First-principles data

According to hybrid DFT (HSE06), monoclinic NbMo3As6 (Cm, no. 8) has a N(E) within ~0.4 eV of EF of 0.325 states/eV per atom. At the HSE12 level, a neutral interstitial He atom (He_i) in hexagonal Sc3Cu2Zn3 (P-62m, no. 189) (supercell of 24 atoms) shows a N(E) within ~0.4 eV of EF of 0.477 states/eV per atom.